DFT results

According to r2SCAN+rVV10, Ba2BiS3 [Immm] has a plasma frequency of 2.30 eV, an RMS Fermi velocity of 8.33 ×10⁵ m/s, an interconnect figure of merit ρλ of 78.3 ×10⁻¹⁶ Ω m², a plasma frequency along the direction where it is lowest of 0.12 eV, a largest principal plasma frequency of 3.63 eV and a resistivity × MFP along the best axis of 31.4 ×10⁻¹⁶ Ω m².
According to r2SCAN meta-GGA, NiPt4Cu [P4/mmm] has a plasma frequency of 6.78 eV, an RMS Fermi velocity of 6.15 ×10⁵ m/s, an interconnect figure of merit ρλ of 7.29 ×10⁻¹⁶ Ω m², a plasma frequency along the direction where it is lowest of 5.89 eV, a largest principal plasma frequency of 7.18 eV and a resistivity × MFP along the best axis of 6.45 ×10⁻¹⁶ Ω m².
According to r2SCAN meta-GGA, LaRhAl4Ge2 [P4/mmm] has a plasma frequency of 3.28 eV, an RMS Fermi velocity of 5.25 ×10⁵ m/s, an interconnect figure of merit ρλ of 26.1 ×10⁻¹⁶ Ω m², a plasma frequency along the direction where it is lowest of 2.56 eV, a largest principal plasma frequency of 3.59 eV and a resistivity × MFP along the best axis of 22.6 ×10⁻¹⁶ Ω m².
According to r2SCAN meta-GGA, SrCuGa2 [Cmcm] has a plasma frequency of 4.81 eV, an RMS Fermi velocity of 7.06 ×10⁵ m/s, an interconnect figure of merit ρλ of 15.8 ×10⁻¹⁶ Ω m², a plasma frequency along the direction where it is lowest of 4.07 eV, a largest principal plasma frequency of 5.33 eV and a resistivity × MFP along the best axis of 13.6 ×10⁻¹⁶ Ω m².
At the r2SCAN meta-GGA level, Ti4Pd2In5 [P2/m] shows a plasma frequency of 1.93 eV, an RMS Fermi velocity of 2.99 ×10⁵ m/s, an interconnect figure of merit ρλ of 42.1 ×10⁻¹⁶ Ω m², a plasma frequency along the direction where it is lowest of 1.29 eV, a largest principal plasma frequency of 2.69 eV and a resistivity × MFP along the best axis of 23.3 ×10⁻¹⁶ Ω m².
At the r2SCAN meta-GGA level, Mg3Ga2Al [Ibam] shows a plasma frequency of 5.42 eV, an RMS Fermi velocity of 9.01 ×10⁵ m/s, an interconnect figure of merit ρλ of 15.8 ×10⁻¹⁶ Ω m², a plasma frequency along the direction where it is lowest of 3.95 eV, a largest principal plasma frequency of 6.21 eV and a resistivity × MFP along the best axis of 12.9 ×10⁻¹⁶ Ω m².
According to r2SCAN meta-GGA, Cu2InSn [Pmm2] has a plasma frequency of 6.04 eV, an RMS Fermi velocity of 8.50 ×10⁵ m/s, an interconnect figure of merit ρλ of 12.5 ×10⁻¹⁶ Ω m², a plasma frequency along the direction where it is lowest of 5.64 eV, a largest principal plasma frequency of 6.26 eV and a resistivity × MFP along the best axis of 12.0 ×10⁻¹⁶ Ω m².
At the r2SCAN meta-GGA level, FeRhP6 [C2/m] shows a plasma frequency of 0.68 eV, an RMS Fermi velocity of 2.19 ×10⁵ m/s, an interconnect figure of merit ρλ of 248 ×10⁻¹⁶ Ω m², a plasma frequency along the direction where it is lowest of 0.63 eV, a largest principal plasma frequency of 0.72 eV and a resistivity × MFP along the best axis of 210 ×10⁻¹⁶ Ω m².
According to r2SCAN meta-GGA, ScAu5 [Cmmm] has a plasma frequency of 5.52 eV, an RMS Fermi velocity of 7.69 ×10⁵ m/s, an interconnect figure of merit ρλ of 13.0 ×10⁻¹⁶ Ω m², a plasma frequency along the direction where it is lowest of 4.65 eV, a largest principal plasma frequency of 6.06 eV and a resistivity × MFP along the best axis of 10.8 ×10⁻¹⁶ Ω m².
At the r2SCAN meta-GGA level, NbMoGaC [P-3m1] shows a plasma frequency of 4.35 eV, an RMS Fermi velocity of 4.56 ×10⁵ m/s, an interconnect figure of merit ρλ of 12.9 ×10⁻¹⁶ Ω m², a plasma frequency along the direction where it is lowest of 1.62 eV, a largest principal plasma frequency of 5.20 eV and a resistivity × MFP along the best axis of 9.18 ×10⁻¹⁶ Ω m².
According to r2SCAN meta-GGA, MoPd6Pt [Amm2] has a plasma frequency of 3.12 eV, an RMS Fermi velocity of 2.60 ×10⁵ m/s, an interconnect figure of merit ρλ of 15.4 ×10⁻¹⁶ Ω m², a plasma frequency along the direction where it is lowest of 2.33 eV, a largest principal plasma frequency of 3.74 eV and a resistivity × MFP along the best axis of 11.3 ×10⁻¹⁶ Ω m².
According to r2SCAN meta-GGA, PdAg3Zn4 [Pmna] has a plasma frequency of 6.48 eV, an RMS Fermi velocity of 9.74 ×10⁵ m/s, an interconnect figure of merit ρλ of 12.0 ×10⁻¹⁶ Ω m², a plasma frequency along the direction where it is lowest of 6.11 eV, a largest principal plasma frequency of 6.69 eV and a resistivity × MFP along the best axis of 11.3 ×10⁻¹⁶ Ω m².
According to r2SCAN meta-GGA, TaPdAu [Imm2] has a plasma frequency of 5.10 eV, an RMS Fermi velocity of 6.20 ×10⁵ m/s, an interconnect figure of merit ρλ of 12.2 ×10⁻¹⁶ Ω m², a plasma frequency along the direction where it is lowest of 3.16 eV, a largest principal plasma frequency of 6.78 eV and a resistivity × MFP along the best axis of 7.46 ×10⁻¹⁶ Ω m².
At the r2SCAN meta-GGA level, AgTi4S8 [F-43m] shows a plasma frequency of 1.74 eV, an RMS Fermi velocity of 2.18 ×10⁵ m/s and an interconnect figure of merit ρλ of 37.1 ×10⁻¹⁶ Ω m².
At the r2SCAN+rVV10 level, Bi3As [Pmm2] shows a plasma frequency of 1.94 eV, an RMS Fermi velocity of 7.74 ×10⁵ m/s, an interconnect figure of merit ρλ of 117 ×10⁻¹⁶ Ω m², a plasma frequency along the direction where it is lowest of 0.96 eV, a largest principal plasma frequency of 3.02 eV and a resistivity × MFP along the best axis of 55.8 ×10⁻¹⁶ Ω m².
According to r2SCAN meta-GGA, Mg8RuAg2 [Immm] has a plasma frequency of 4.42 eV, an RMS Fermi velocity of 6.65 ×10⁵ m/s, an interconnect figure of merit ρλ of 17.4 ×10⁻¹⁶ Ω m², a plasma frequency along the direction where it is lowest of 2.99 eV, a largest principal plasma frequency of 5.18 eV and a resistivity × MFP along the best axis of 12.6 ×10⁻¹⁶ Ω m².